Relaxed structures from a DFT study of C on Si's site near the interface of SiO2 on the polar faces of 4H-SiC (model 3)

They can include metastable forms and reference structures, such as a clean host or a free molecule. Learned potentials proposed many of the starting structures, and made any amorphous part.

A periodic cell (C92H8O62Si118, charge -2), relaxed in r2SCAN:
280
Lattice="11.0972 0 0 -0.4268 11.089 0 -0.2774 0.1456 26.3739" pbc="T T T"
C 5.075 1.475 0.642
C 4.146 4.453 0.611
C 3.284 7.436 0.636
C 8.074 0.768 0.678
C 7.169 3.74 0.684
C 5.538 9.601 0.687
C 0.062 0.04 0.751
C 1.998 2.172 0.761
C 10.193 3.014 0.799
C 1.176 5.202 0.766
C 9.313 5.948 0.787
C 6.328 6.679 0.76
C 0.352 8.161 0.787
C 8.532 8.962 0.826
C 2.437 10.38 0.847
Si 9.816 1.264 1.297
Si 6.759 1.997 1.315
Si 3.771 2.693 1.271
Si 5.862 4.949 1.316
Si 2.88 5.659 1.344
Si 8.042 7.181 1.346
Si 5.021 7.897 1.322
Si 4.216 10.857 1.286
Si 0.811 3.496 1.431
Si 8.883 4.23 1.356
Si -0.092 6.447 1.369
Si 2.041 8.63 1.407
Si 10.253 9.435 1.41
Si 7.199 10.164 1.377
Si 1.659 0.537 1.629
C 3.862 2.619 3.085
C 9.796 1.303 3.217
C 6.789 1.997 3.198
C 8.878 4.247 3.237
C 5.869 4.949 3.195
C -0.134 6.49 3.234
C 8.009 7.207 3.23
C 4.988 7.873 3.211
C 7.187 10.147 3.244
C 4.198 10.818 3.196
C 0.878 3.599 3.325
C 2.806 5.605 3.265
C 2.029 8.629 3.282
C 10.184 9.432 3.285
C 1.645 0.531 3.413
Si 6.313 0.285 3.827
Si 3.393 1.058 3.827
Si 8.477 2.517 3.828
Si 5.415 3.206 3.764
Si 7.575 5.455 3.83
Si 4.535 6.121 3.833
Si 6.709 8.407 3.84
Si 0.408 1.849 3.91
Si 10.64 4.773 3.889
Si 1.575 6.841 3.905
Si 9.717 7.705 3.865
Si 3.734 9.125 3.851
Si 0.788 9.88 3.937
Si 8.907 10.671 3.867
C 1.916 4.535 4.091
C 2.354 4.109 5.562
C 6.299 0.297 5.732
C 3.328 1.048 5.738
C 8.436 2.521 5.737
C 5.44 3.261 5.687
C 7.559 5.484 5.736
C 4.567 6.211 5.737
C 6.71 8.431 5.741
C 0.328 1.809 5.794
C 10.534 4.767 5.777
C 1.585 6.99 5.79
C 9.704 7.711 5.769
C 3.733 9.174 5.757
C 0.753 9.919 5.82
C 8.867 10.66 5.765
Si 3.689 2.823 6.211
Si 6.71 2.034 6.32
Si 8.844 4.256 6.349
Si 5.847 4.979 6.325
Si 1.617 0.572 6.378
Si 9.717 1.302 6.367
Si 0.735 3.557 6.364
Si 2.847 5.746 6.358
Si -0.11 6.481 6.388
Si 7.996 7.206 6.355
Si 4.999 7.933 6.354
Si 2.029 8.689 6.402
Si 10.139 9.428 6.399
Si 7.15 10.157 6.351
Si 4.162 10.907 6.353
C 6.707 2.032 8.22
C 3.7 2.805 8.18
C 8.854 4.26 8.245
C 5.85 4.993 8.23
C 1.598 0.568 8.291
C 9.707 1.294 8.256
C 0.749 3.533 8.271
C 2.866 5.738 8.265
C -0.107 6.493 8.291
C 8.001 7.213 8.253
C 4.999 7.943 8.258
C 2.025 8.693 8.306
C 10.135 9.433 8.303
C 7.147 10.151 8.253
C 4.151 10.906 8.252
Si 7.995 0.796 8.844
Si 4.976 1.565 8.821
Si 7.14 3.763 8.823
Si 10.982 0.073 8.915
Si 2.031 2.303 8.885
Si 10.135 3.018 8.861
Si 4.134 4.498 8.855
Si 1.167 5.255 8.903
Si 9.285 5.99 8.876
Si 6.294 6.72 8.855
Si 3.294 7.452 8.909
Si 0.319 8.211 8.939
Si 8.432 8.927 8.908
Si 5.432 9.672 8.867
Si 2.448 10.419 8.904
C 7.989 0.783 10.729
C 4.976 1.553 10.731
C 7.147 3.767 10.697
C 6.304 6.726 10.745
C 10.972 0.078 10.84
C 2.032 2.303 10.816
C 10.136 3.006 10.753
C 4.131 4.501 10.769
C 1.162 5.256 10.816
C 9.304 5.996 10.772
C 3.286 7.446 10.833
C 8.442 8.918 10.834
C 5.43 9.664 10.764
C 2.443 10.421 10.811
C 0.324 8.224 10.871
Si 6.703 2.034 11.265
Si 8.866 4.258 11.303
Si 5.858 4.996 11.294
Si 1.595 0.575 11.427
Si 9.654 1.306 11.414
Si 3.746 2.793 11.446
Si 0.728 3.528 11.401
Si 8.009 7.172 11.428
Si 5.011 7.933 11.381
Si 7.141 10.152 11.377
Si 4.158 10.91 11.373
Si 2.86 5.714 11.462
Si -0.099 6.492 11.46
Si 2.038 8.711 11.484
Si 10.137 9.452 11.507
C 6.701 2.013 13.084
C 8.894 4.27 13.132
C 5.843 5.001 13.119
C 1.595 0.605 13.322
C 0.698 3.532 13.293
C 5.017 7.899 13.265
C 7.128 10.127 13.261
C 4.18 10.901 13.27
C 9.6 1.315 13.352
C 3.779 2.796 13.445
C 2.855 5.692 13.439
C -0.073 6.503 13.392
C 8.015 7.126 13.366
C 2.07 8.738 13.432
C 10.143 9.476 13.482
Si 6.311 0.351 13.765
Si 0.228 1.809 13.838
Si 6.729 8.369 13.84
Si 3.35 1.04 13.911
Si 8.269 2.668 13.851
Si 5.633 3.315 13.881
Si 10.502 4.773 13.883
Si 7.523 5.28 13.876
Si 4.623 6.155 13.857
Si 2.378 3.929 14.035
Si 1.642 7.011 14.036
Si 9.703 7.699 14.016
Si 3.843 9.179 13.956
Si 8.766 10.677 13.993
Si 0.795 10.009 14.064
C 7.149 3.74 15.105
O 6.434 0.572 15.388
O 3.416 0.857 15.54
O 0.085 1.873 15.457
O 10.202 4.834 15.523
O 4.85 5.957 15.475
H 9.687 7.667 15.502
O 6.692 8.271 15.472
O 4.211 9.162 15.598
O 8.446 10.69 15.635
O 2.043 3.648 15.679
O 1.775 7.209 15.683
O 1.005 10.255 15.718
H 7.156 3.731 16.19
Si 7.096 11.116 16.448
Si 1.01 2.654 16.518
Si 5.533 8.761 16.49
Si 2.395 0.175 16.592
Si 10.51 4.887 17.104
Si 4.711 6.054 17.069
Si 1.867 6.756 17.232
O 1.701 1.454 17.341
O 6.283 9.966 17.281
O 7.907 1.205 17.468
O 0 3.433 17.518
O 0.589 5.875 17.504
O 3.178 5.864 17.492
O 5.198 7.546 17.508
O 5.522 4.872 17.796
O 2.723 10.533 17.809
O 9.325 5.496 18.033
O 1.842 7.841 18.434
Si 7.616 1.667 18.968
O 7.059 3.185 19.009
Si 5.741 4.102 19.2
O 10.527 7.635 19.447
Si 2.601 10.521 19.425
Si 9.642 6.256 19.462
O 4.488 3.16 19.61
O 6.535 0.687 19.691
Si 0.933 8.204 19.742
O 9.011 1.593 19.787
O 1.179 9.818 19.846
O 3.857 9.606 19.91
O 8.192 6.665 20.03
O 3.087 0.93 20.057
O 10.444 5.147 20.347
O 5.988 5.215 20.341
O 5.899 7.863 20.525
Si 3.862 2.179 20.755
Si 6.785 6.541 20.811
Si 4.792 8.928 21.05
O 1.379 7.614 21.191
Si 6.292 0.603 21.308
Si 9.078 1.666 21.401
O 5.038 1.548 21.673
O 2.929 3.057 21.725
O 5.595 10.161 21.748
O 9.458 3.162 21.828
Si 10.383 4.48 21.824
O 10.135 0.616 22.003
O 7.616 1.24 21.979
O 2.818 5.695 22.097
O 3.823 8.132 22.051
Si 2.487 7.268 22.336
O 0.722 4.144 22.448
O 7.112 6.354 22.383
Si 2.328 4.248 22.641
O 9.651 5.562 22.745
O 8.765 9.608 23.262
Si 8.27 5.965 23.443
Si 9.521 11.032 23.465
O 2.027 7.585 23.883
O -0.106 11.016 24.121
O 2.751 4.151 24.202
O 8.68 7.252 24.303
O 9.034 0.822 24.446
Si 8.07 8.716 24.43
O 7.818 4.844 24.475
O 6.463 8.582 24.501
O 5.32 4.145 24.604
O 7.133 2.391 24.667
O 3.978 9.065 24.713
O 5.995 11.054 24.672
O 4.069 6.374 24.759
Si 3.944 4.791 25.145
Si 3.174 7.694 25.108
Si 7.609 0.964 25.214
Si 6.784 3.846 25.218
Si 5.407 9.632 25.219
Si 0.844 0.391 25.583
O 1.363 1.968 25.703
O 8.549 9.417 25.789
O 1.766 10.541 25.791
H 4.843 1.559 25.922
H 0.86 5.312 26.042
H 6.061 6.827 26.039
H 10.007 3.213 26.078
H 9.059 6.09 26.074
H 0.087 8.335 26.064

A periodic cell (C92H8O62Si118, charge -1, net moment 1 μB), relaxed in r2SCAN:
280
Lattice="11.0972 0 0 -0.4268 11.089 0 -0.2774 0.1456 26.3739" pbc="T T T"
C 4.137 4.463 0.621
C 3.282 7.438 0.636
C 8.07 0.774 0.676
C 5.068 1.486 0.65
C 7.161 3.745 0.682
C 5.533 9.609 0.687
C 0.059 0.044 0.75
C 1.991 2.176 0.768
C 10.19 3.018 0.799
C 1.168 5.208 0.765
C 9.312 5.955 0.791
C 6.325 6.684 0.759
C 0.348 8.163 0.789
C 8.529 8.966 0.822
C 2.436 10.391 0.841
Si 9.81 1.264 1.292
Si 6.757 2.002 1.311
Si 3.763 2.702 1.27
Si 8.873 4.233 1.337
Si 5.859 4.956 1.311
Si 2.868 5.666 1.337
Si 8.039 7.188 1.342
Si 5.021 7.905 1.316
Si 4.215 10.864 1.281
Si 0.805 3.504 1.425
Si -0.094 6.449 1.372
Si 2.042 8.64 1.383
Si 10.247 9.44 1.405
Si 7.196 10.169 1.373
Si 1.654 0.538 1.626
C 3.841 2.641 3.098
C 9.792 1.304 3.213
C 6.779 2.001 3.196
C 8.866 4.24 3.224
C 5.86 4.954 3.193
C 8.013 7.208 3.228
C 4.986 7.876 3.208
C 7.184 10.149 3.242
C 4.196 10.832 3.193
C 0.894 3.615 3.343
C 2.779 5.586 3.299
C -0.115 6.478 3.253
C 2.04 8.652 3.265
C 10.186 9.43 3.282
C 1.642 0.54 3.411
Si 6.313 0.287 3.831
Si 3.388 1.059 3.838
Si 8.467 2.508 3.831
Si 5.418 3.211 3.773
Si 7.567 5.463 3.833
Si 4.54 6.131 3.847
Si 6.713 8.41 3.843
Si 0.396 1.841 3.921
Si 10.573 4.761 3.876
Si 1.587 6.934 3.887
Si 9.717 7.706 3.874
Si 3.748 9.14 3.853
Si 0.78 9.892 3.94
Si 8.904 10.667 3.869
C 2.139 4.312 4.003
C 2.383 4.08 5.553
C 6.301 0.296 5.732
C 3.328 1.048 5.742
C 8.437 2.52 5.734
C 5.441 3.26 5.691
C 7.563 5.482 5.733
C 4.574 6.213 5.739
C 6.713 8.43 5.739
C 0.326 1.803 5.795
C 10.543 4.765 5.765
C 1.587 6.982 5.775
C 9.707 7.709 5.77
C 3.734 9.174 5.754
C 0.755 9.916 5.817
C 8.868 10.658 5.763
Si 3.706 2.809 6.244
Si 6.713 2.031 6.327
Si 5.852 4.978 6.335
Si 2.857 5.741 6.348
Si 1.618 0.568 6.389
Si 9.715 1.296 6.374
Si 0.74 3.546 6.357
Si 8.847 4.253 6.353
Si -0.111 6.482 6.391
Si 7.997 7.205 6.361
Si 5.005 7.936 6.361
Si 2.032 8.687 6.406
Si 10.14 9.427 6.405
Si 7.152 10.155 6.357
Si 4.165 10.905 6.36
C 6.711 2.029 8.22
C 3.704 2.801 8.183
C 8.859 4.258 8.24
C 5.853 4.991 8.23
C 1.6 0.565 8.291
C 9.709 1.291 8.255
C 0.755 3.532 8.258
C 2.866 5.731 8.25
C -0.103 6.489 8.285
C 8.004 7.211 8.251
C 5.001 7.941 8.257
C 2.027 8.688 8.3
C 10.137 9.43 8.302
C 7.15 10.149 8.252
C 4.154 10.902 8.252
Si 7.997 0.793 8.85
Si 4.982 1.559 8.829
Si 7.144 3.761 8.827
Si 10.984 0.07 8.921
Si 2.033 2.299 8.89
Si 10.139 3.016 8.862
Si 4.138 4.497 8.859
Si 1.17 5.251 8.903
Si 9.288 5.989 8.879
Si 6.297 6.718 8.86
Si 3.296 7.447 8.909
Si 0.321 8.208 8.942
Si 8.434 8.925 8.913
Si 5.435 9.669 8.872
Si 2.451 10.415 8.908
C 7.991 0.78 10.728
C 4.978 1.551 10.731
C 10.14 3.004 10.748
C 7.151 3.764 10.695
C 6.307 6.724 10.743
C 10.974 0.076 10.838
C 2.034 2.301 10.813
C 4.133 4.499 10.766
C 1.165 5.253 10.81
C 9.307 5.994 10.768
C 3.288 7.442 10.827
C 8.445 8.915 10.833
C 5.432 9.661 10.764
C 2.445 10.417 10.808
C 0.326 8.221 10.868
Si 6.707 2.032 11.269
Si 8.869 4.256 11.304
Si 5.861 4.994 11.297
Si 1.597 0.572 11.43
Si 9.656 1.304 11.417
Si 0.73 3.526 11.403
Si 8.012 7.169 11.432
Si 5.013 7.93 11.383
Si 7.143 10.15 11.38
Si 4.161 10.906 11.377
Si 3.748 2.791 11.45
Si 2.862 5.712 11.465
Si -0.097 6.489 11.461
Si 2.04 8.708 11.486
Si 10.139 9.449 11.511
C 6.702 2.01 13.084
C 8.896 4.267 13.13
C 5.845 4.999 13.117
C 1.597 0.603 13.319
C 9.602 1.313 13.349
C 0.699 3.531 13.29
C 5.018 7.896 13.263
C 7.13 10.124 13.26
C 4.181 10.899 13.268
C 3.781 2.795 13.442
C 2.857 5.69 13.435
C -0.071 6.5 13.388
C 8.017 7.124 13.364
C 2.072 8.736 13.428
C 10.145 9.474 13.48
Si 6.313 0.348 13.767
Si 0.23 1.808 13.838
Si 6.73 8.367 13.842
Si 3.352 1.038 13.912
Si 8.271 2.666 13.852
Si 5.635 3.313 13.882
Si 10.503 4.771 13.884
Si 7.525 5.278 13.877
Si 4.624 6.152 13.859
Si 2.38 3.927 14.036
Si 1.643 7.01 14.036
Si 9.705 7.697 14.017
Si 3.845 9.177 13.957
Si 8.768 10.675 13.995
Si 0.798 10.007 14.065
C 7.151 3.739 15.104
O 6.435 0.57 15.387
O 3.418 0.856 15.539
O 0.085 1.874 15.454
O 10.2 4.833 15.52
O 4.851 5.951 15.474
H 9.69 7.664 15.501
O 6.692 8.267 15.47
O 4.213 9.16 15.595
O 8.446 10.69 15.634
O 2.044 3.647 15.675
O 1.775 7.209 15.678
O 1.008 10.254 15.715
H 7.157 3.73 16.19
Si 7.097 11.114 16.45
Si 1.01 2.655 16.519
Si 5.534 8.758 16.491
Si 2.398 0.175 16.593
Si 10.507 4.888 17.103
Si 4.708 6.051 17.07
Si 1.865 6.758 17.23
O 1.702 1.455 17.338
O 6.284 9.964 17.279
O 7.903 1.207 17.466
O 0.001 3.435 17.516
O 0.583 5.881 17.498
O 3.174 5.863 17.487
O 5.195 7.543 17.506
O 5.517 4.87 17.799
O 2.723 10.534 17.811
O 9.321 5.494 18.033
O 1.84 7.843 18.431
Si 7.609 1.667 18.966
O 7.05 3.183 19.012
Si 5.734 4.103 19.204
O 10.524 7.636 19.443
Si 2.595 10.524 19.427
Si 9.637 6.259 19.459
O 4.479 3.166 19.62
O 6.534 0.683 19.692
Si 0.928 8.207 19.737
O 9.005 1.596 19.784
O 1.174 9.82 19.845
O 3.849 9.608 19.916
O 8.188 6.67 20.028
O 3.082 0.932 20.062
O 5.987 5.215 20.346
O 10.435 5.153 20.353
O 5.891 7.866 20.52
Si 3.858 2.179 20.761
Si 6.781 6.547 20.805
Si 4.787 8.93 21.049
O 1.376 7.615 21.188
Si 6.289 0.601 21.308
Si 9.071 1.669 21.395
O 5.038 1.548 21.676
O 2.928 3.05 21.743
O 9.447 3.164 21.832
Si 10.374 4.481 21.824
O 5.59 10.159 21.755
O 10.136 0.625 22
O 7.615 1.232 21.983
O 2.815 5.693 22.103
O 3.823 8.131 22.058
Si 2.484 7.267 22.326
O 7.109 6.372 22.381
O 0.713 4.144 22.451
Si 2.317 4.247 22.64
O 9.645 5.554 22.76
O 8.766 9.613 23.262
Si 8.262 5.976 23.439
Si 9.521 11.039 23.455
O 2.028 7.579 23.883
O -0.106 11.025 24.119
O 2.729 4.162 24.213
O 8.68 7.256 24.31
Si 8.072 8.721 24.427
O 9.039 0.82 24.453
O 7.789 4.873 24.486
O 6.465 8.591 24.51
O 5.297 4.119 24.619
O 7.147 2.402 24.668
O 3.974 9.07 24.72
O 5.988 11.067 24.677
O 4.08 6.375 24.769
Si 3.93 4.792 25.141
Si 3.175 7.693 25.094
Si 7.611 0.97 25.206
Si 6.774 3.851 25.211
Si 5.405 9.64 25.213
Si 0.84 0.399 25.576
O 1.356 1.979 25.715
O 8.553 9.421 25.791
O 1.764 10.554 25.788
H 4.828 1.58 25.928
H 0.85 5.322 26.041
H 6.061 6.833 26.038
H 10.014 3.213 26.079
H 9.068 6.109 26.077
H 0.071 8.325 26.065

A periodic cell (C92H8O62Si118, charge -1, net moment 1 μB), relaxed in r2SCAN:
280
Lattice="11.0972 0 0 -0.4268 11.089 0 -0.2774 0.1456 26.3739" pbc="T T T"
C 4.099 4.49 0.625
C 3.248 7.449 0.637
C 0.013 0.05 0.747
C 7.989 0.786 0.669
C 10.09 3.002 0.683
C 7.104 3.764 0.673
C 5.474 9.648 0.689
C 4.971 1.554 0.769
C 1.928 2.187 0.776
C 1.133 5.199 0.762
C 9.279 5.962 0.788
C 6.292 6.712 0.761
C 0.313 8.163 0.793
C 8.487 8.984 0.823
C 2.386 10.396 0.85
Si 9.74 1.265 1.268
Si 6.702 2.034 1.323
Si 3.65 2.793 1.326
Si 8.829 4.232 1.314
Si 5.832 4.984 1.313
Si 2.834 5.678 1.339
Si 8.014 7.201 1.342
Si 4.988 7.936 1.316
Si 4.151 10.896 1.301
Si 0.674 3.48 1.375
Si -0.117 6.441 1.371
Si 2.007 8.639 1.392
Si 10.213 9.442 1.405
Si 7.145 10.183 1.373
Si 1.602 0.546 1.628
C 9.69 1.244 3.189
C 6.706 2.029 3.205
C 0.608 3.446 3.186
C 8.818 4.241 3.206
C 5.864 4.997 3.197
C -0.106 6.44 3.249
C 8.01 7.22 3.227
C 4.992 7.944 3.207
C 7.138 10.157 3.243
C 4.133 10.927 3.213
C 3.646 2.931 3.284
C 2.905 5.558 3.293
C 2.037 8.613 3.272
C 10.167 9.415 3.281
C 1.596 0.532 3.413
Si 6.282 0.308 3.846
Si 8.431 2.508 3.82
Si 5.432 3.288 3.836
Si 10.571 4.689 3.819
Si 7.574 5.477 3.827
Si 4.587 6.202 3.849
Si 6.713 8.429 3.845
Si 3.295 1.121 3.901
Si 0.286 1.814 3.865
Si 1.611 6.858 3.885
Si 9.729 7.682 3.87
Si 3.726 9.178 3.863
Si 0.763 9.868 3.94
Si 8.861 10.643 3.861
C 2.879 4.123 3.983
C 2.571 4.031 5.542
C 6.306 0.299 5.743
C 8.452 2.512 5.727
C 5.481 3.264 5.73
C 10.581 4.742 5.728
C 7.593 5.48 5.73
C 4.62 6.234 5.74
C 6.732 8.434 5.743
C 3.333 1.056 5.781
C 0.329 1.782 5.759
C 1.621 6.943 5.773
C 9.729 7.694 5.765
C 3.745 9.177 5.76
C 0.768 9.898 5.815
C 8.875 10.647 5.759
Si 6.746 2.026 6.344
Si 3.772 2.792 6.336
Si 0.809 3.525 6.256
Si 8.886 4.244 6.337
Si 2.922 5.721 6.344
Si 1.613 0.559 6.388
Si 9.732 1.289 6.363
Si 5.889 4.991 6.35
Si -0.087 6.455 6.373
Si 8.02 7.202 6.359
Si 5.029 7.947 6.37
Si 2.046 8.665 6.401
Si 10.15 9.415 6.4
Si 7.166 10.154 6.363
Si 4.175 10.902 6.375
C 9.734 1.283 8.247
C 6.739 2.022 8.232
C 3.749 2.784 8.231
C 0.803 3.523 8.206
C 8.89 4.251 8.228
C 5.884 4.99 8.24
C 2.902 5.72 8.248
C 8.028 7.207 8.25
C 1.617 0.556 8.289
C -0.077 6.475 8.271
C 5.026 7.941 8.262
C 2.048 8.676 8.296
C 10.157 9.421 8.298
C 7.17 10.145 8.257
C 4.175 10.896 8.262
Si 10.181 3.011 8.834
Si 7.177 3.756 8.828
Si -0.093 0.061 8.918
Si 8.027 0.788 8.854
Si 5.018 1.544 8.856
Si 2.057 2.291 8.888
Si 4.171 4.493 8.876
Si 1.2 5.237 8.883
Si 9.315 5.981 8.87
Si 6.324 6.717 8.865
Si 3.321 7.439 8.908
Si 0.342 8.196 8.934
Si 8.456 8.919 8.913
Si 5.458 9.664 8.88
Si 2.469 10.406 8.907
C 8.018 0.774 10.732
C 5.008 1.541 10.748
C 10.172 2.999 10.731
C 7.178 3.758 10.696
C 6.332 6.72 10.748
C -0.1 0.068 10.835
C 2.059 2.294 10.811
C 4.161 4.494 10.776
C 1.191 5.244 10.797
C 9.331 5.987 10.761
C 3.312 7.436 10.826
C 8.468 8.909 10.833
C 5.456 9.656 10.77
C 2.468 10.41 10.807
C 0.349 8.213 10.862
Si 6.736 2.026 11.276
Si 8.899 4.248 11.297
Si 5.89 4.989 11.302
Si 1.62 0.566 11.428
Si 9.685 1.3 11.411
Si 0.756 3.52 11.397
Si 8.038 7.163 11.431
Si 5.036 7.924 11.386
Si 7.169 10.144 11.384
Si 4.183 10.897 11.384
Si 3.773 2.784 11.455
Si 2.885 5.705 11.463
Si -0.071 6.48 11.452
Si 2.062 8.7 11.484
Si 10.163 9.442 11.508
C 6.729 2.004 13.091
C 8.921 4.259 13.124
C 5.87 4.994 13.122
C 1.62 0.597 13.318
C 9.628 1.308 13.344
C 0.724 3.526 13.285
C 5.041 7.889 13.265
C 7.153 10.118 13.263
C 4.203 10.891 13.273
C 3.805 2.789 13.446
C 2.878 5.685 13.433
C -0.048 6.493 13.38
C 8.042 7.117 13.363
C 2.094 8.729 13.427
C 10.168 9.469 13.478
Si 6.335 0.341 13.769
Si 0.254 1.804 13.834
Si 6.754 8.359 13.842
Si 3.374 1.032 13.915
Si 8.299 2.66 13.852
Si 5.662 3.308 13.887
Si 10.527 4.766 13.879
Si 7.553 5.272 13.875
Si 4.645 6.146 13.859
Si 2.402 3.923 14.035
Si 1.663 7.004 14.033
Si 9.73 7.69 14.012
Si 3.867 9.169 13.96
Si 8.791 10.671 13.995
Si 0.819 10.002 14.062
C 7.181 3.736 15.106
O 6.451 0.56 15.39
O 0.104 1.874 15.45
O 3.435 0.85 15.542
O 10.22 4.832 15.514
O 4.859 5.945 15.475
H 9.719 7.656 15.496
O 6.716 8.256 15.471
O 4.235 9.149 15.598
O 8.467 10.694 15.634
O 2.061 3.648 15.675
O 1.781 7.204 15.676
O 1.023 10.252 15.713
H 7.189 3.729 16.192
Si 1.024 2.656 16.516
Si 5.558 8.747 16.492
Si 7.115 11.109 16.452
Si 2.408 0.174 16.592
Si 10.517 4.885 17.1
Si 4.714 6.047 17.07
Si 1.867 6.761 17.23
O 1.715 1.455 17.336
O 6.309 9.953 17.28
O 7.906 1.203 17.473
O 0.011 3.433 17.512
O 0.591 5.878 17.503
O 3.18 5.876 17.494
O 5.219 7.533 17.507
O 5.509 4.855 17.795
O 2.724 10.533 17.815
O 9.323 5.488 18.023
O 1.83 7.85 18.428
Si 7.594 1.659 18.97
O 7.03 3.172 19.019
Si 5.716 4.097 19.206
Si 9.617 6.262 19.448
O 10.508 7.637 19.432
Si 2.572 10.53 19.429
O 4.456 3.169 19.626
O 6.516 0.673 19.691
Si 0.909 8.212 19.728
O 8.987 1.595 19.794
O 1.146 9.827 19.833
O 3.818 9.613 19.931
O 8.161 6.678 19.997
O 3.05 0.939 20.062
O 5.969 5.216 20.34
O 10.398 5.164 20.364
O 5.863 7.869 20.506
Si 3.831 2.181 20.764
Si 6.76 6.554 20.786
Si 4.762 8.927 21.054
O 1.356 7.626 21.182
Si 6.263 0.595 21.306
Si 9.039 1.68 21.405
O 5.009 1.539 21.673
O 2.906 3.051 21.753
O 9.396 3.181 21.836
Si 10.335 4.489 21.833
O 5.569 10.154 21.759
O 10.106 0.647 22.018
O 7.583 1.234 21.986
O 2.775 5.692 22.103
O 3.805 8.12 22.062
Si 2.456 7.269 22.325
O 0.677 4.134 22.444
O 7.095 6.392 22.361
Si 2.278 4.247 22.641
O 9.619 5.559 22.785
O 8.722 9.625 23.26
Si 8.227 5.993 23.439
Si 9.477 11.049 23.466
O 1.995 7.583 23.88
O -0.15 11.025 24.127
O 2.677 4.174 24.219
O 8.632 7.275 24.311
Si 8.029 8.741 24.431
O 8.982 0.819 24.462
O 7.722 4.902 24.482
O 6.421 8.626 24.524
O 5.239 4.115 24.616
O 7.107 2.424 24.655
O 3.928 9.08 24.717
O 5.908 11.102 24.67
O 4.043 6.383 24.773
Si 3.881 4.801 25.14
Si 3.136 7.702 25.096
Si 7.547 0.988 25.199
Si 6.722 3.867 25.204
Si 5.348 9.67 25.214
Si 0.812 0.386 25.58
O 1.379 1.949 25.714
O 8.518 9.437 25.793
O 1.72 10.517 25.794
H 4.648 1.732 26.043
H 9.812 3.159 25.958
H 0.835 5.346 26.036
H 6.028 6.858 26.04
H 9.047 6.125 26.074
H 0.046 8.325 26.069
